First-principles data

Compound	Space group	Case	Functional	Remark	Result
monoclinic Pt$_{2}$CoNi$_{4}$Al$_{7}$	#6	-	r²SCAN	-	net moment 0.1 μB/atom
ZrTeS$_{4}$	-	Se incorporated on the S sublattice (Se$_{\mathrm{S}}$) (next to 2 Te and 1 Zr) in a sheet, on 1 of 48 sublattice sites	HSE12s	doubtful: the cells may differ in a second way, such as a distortion that only some of them made, so their differences needn't come from the stated change	ionization energy 6.5 eV
tetragonal ScHf$_{4}$Zn$_{5}$	#123	-	PET-OMat-S (machine-learned potential)	-	shear modulus (Hill average) 42.33 GPa; Young's modulus (Hill average) 111.9 GPa; elastic constant C11 129.6 GPa; elastic constant C12 90.89 GPa; elastic constant C13 93.14 GPa; elastic constant C33 129.1 GPa
monoclinic Pb$_{4}$SnS$_{4}$Se(010) slab	#8	8.4 Å thick	HSE06	-	calculated smallest direct gap 1.903 eV
Fe6AlSi	P4/mmm	Ga substituting for Si, 1 in 4	GGA-PBEsol	-	density of states within about 0.4 eV of the Fermi level 0.724 states/eV per atom; spin polarisation near the Fermi level -31.93 %; net spin moment of the cell 53.09 μB; largest spin moment on one atom 2.324 μB
MgNi5	Cmmm	-	SOGGA	doubtful: it includes the strain energy of another functional's geometry	energy of formation 0.0 eV/atom
tetragonal Ba$_{2}$MgS$_{2}$I$_{2}$(100) slab	#139	5.0 Å thick	vdW-DF3-opt1	-	electron affinity 2.9 eV
monoclinic RbKN$_{4}$(010) slab	#12	6.7 Å thick	r²SCAN	-	density of states within about 0.2 eV of the Fermi level 0.676 states/eV per atom
orthorhombic NaLiH$_{2}$Se$_{2}$	#34	-	MS1	-	energy of formation -0.7 eV/atom
PdAgSn4	P4/mmm	In substituting for Sn, 1 in 16	GGA-PBEsol	doubtful	substitution energy -0.1 eV
tetragonal KLiCrO$_{4}$	#82	-	r²SCAN	-	lattice constant a 5.537 Å; lattice constant c 7.938 Å
LaNiAgSi2	P4/nmm	(100) surface, 4.2 Å film	LDA	-	work function 3.3 eV
Sc2Co3Ga	R-3m	Ti substituting for Sc, 1 in 8	GGA-PBEsol	-	density of states within about 0.4 eV of the Fermi level 1.242 states/eV per atom
trigonal MgZn$_{7}$S$_{5}$Se$_{3}$	#156	As incorporated on the S sublattice (As$_{\mathrm{S}}$) (site 5 of 5), on 1 of 15 sublattice sites	SevenNet-l3i5 (machine-learned potential)	-	substitution energy 1.9 eV
monoclinic CaZn$_{3}$F$_{8}$	#8	neutral F vacancy (V$_{\mathrm{F}}$) (site 5 of 8), relative to the pure elements, supercell of 36 atoms	LDA	doubtful: it includes the strain energy of another functional's geometry	defect formation energy 5.5 eV
tetragonal MgScPd$_{6}$	#123	neutral Sc-on-Mg antisite (Sc$_{\mathrm{Mg}}$), relative to the pure elements, supercell of 32 atoms	HSE06	doubtful: it includes the strain energy of another functional's geometry	defect formation energy -1.9 eV
Ag3AuHg4S4	P-1	-	GGA-PBEsol	doubtful: it relaxed to a cell whose proportions differ from the given one's by over 8%	volume 23 Å³/atom
trigonal BaTiAs$_{2}$O$_{8}$	#147	Cl incorporated on the O sublattice (Cl$_{\mathrm{O}}$) (4-fold site), on 1 of 24 sublattice sites	rVV10	doubtful: it includes the strain energy of another functional's geometry	substitution energy 1.7 eV
orthorhombic In$_{3}$Ga$_{5}$P$_{2}$Sb$_{6}$	#25	neutral Ga-on-Sb antisite (Ga$_{\mathrm{Sb}}$) (site 3 of 6), relative to the pure elements, supercell of 32 atoms	HSE06	doubtful: it includes the strain energy of another functional's geometry	defect formation energy 1.3 eV
monoclinic MgRh$_{2}$Zn$_{3}$	#11	-	HSE06	-	calculated band gap 0.0 eV
SrFe2PAs	I4mm	neutral Sr vacancy, 25-atom cell	PBEsol+DMFT	-	largest lasting moment of a d shell in the paramagnet 0.341 μB; largest instantaneous moment of a d shell 1.766 μB
orthorhombic NaLiTe(001) slab	#62	8.3 Å thick	TASK	doubtful	calculated smallest direct gap 3.837 eV
cubic TbHg	#221	-	SCAN+rVV10	-	calculated band gap 0.0 eV
tetragonal RhCo(110) slab	#141	9.0 Å thick	HSE06	-	density of states within about 0.2 eV of the Fermi level 0.347 states/eV per atom; spin polarisation near the Fermi level -18.93 %; largest spin moment on one atom 2.391 μB
tetragonal Zr$_{2}$PdAl$_{2}$(100) slab	#127	19.4 Å thick	LDA	doubtful: it includes the strain energy of another functional's geometry	surface energy 2.1 J/m2
tetragonal ZrTi$_{2}$Fe$_{3}$	#123	neutral Ti vacancy (V$_{\mathrm{Ti}}$), relative to the pure elements, supercell of 54 atoms	AM05	doubtful: it includes the strain energy of another functional's geometry	defect formation energy 4.5 eV
SrCuO2	Cmcm	(100) surface, 3.6 Å film	GGA-PBEsol	-	density of states within about 0.2 eV of the Fermi level 0.233 states/eV per atom
tetragonal Cu$_{3}$SiTe$_{4}$	#121	neutral Te vacancy (V$_{\mathrm{Te}}$), 32-atom simulation cell	mBEEF	-	density of states within about 0.4 eV of the Fermi level 0.406 states/eV per atom
SrPd4Ag	F-43m	neutral Sr vacancy, 24-atom cell	HSEsol	-	density of states within about 0.4 eV of the Fermi level 0.487 states/eV per atom
orthorhombic In$_{3}$GaAlSb$_{5}$(100) slab	#44	9.0 Å thick	HSE06	-	electron affinity 3.8 eV
hexagonal Ti$_{2}$TaZn$_{6}$	#191	-	r²SCAN	-	lattice constant a 7.302 Å; lattice constant c 2.911 Å; density 8.265 g/cm³; mean distance to the nearest neighbour 2.559 Å; shortest distance between two atoms 2.420 Å
monoclinic Ba$_{6}$PtS$_{5}$	#12	Cl incorporated on the S sublattice (Cl$_{\mathrm{S}}$) (site 3 of 3), on 1 of 15 sublattice sites	AM05	doubtful: it includes the strain energy of another functional's geometry	substitution energy 0.2 eV